When RbPtO6I (P-31c) is calculated with r²SCAN, the relative energy vs. P312 ordering is 0.004 meV per atom. We ran GGA-PBEsol on MgTlO6Br (P-31m) and found that its relative energy vs. P312 ordering is 302.7 meV per atom.